{"compound": "β-SiC", "system": "Si-on-C antisite defect, 3C polytype, charge +1, spin 1/2, about Cs symmetry, nucleus: C with 4 Si at 1.88 to 1.90 Å, 3.1 Å from the atom with the most spin, mean of 2 alike", "method": "r²SCAN on HSE06 geometries", "N↑ − N↓ in the atom's Voronoi cell [electrons]": 0.049}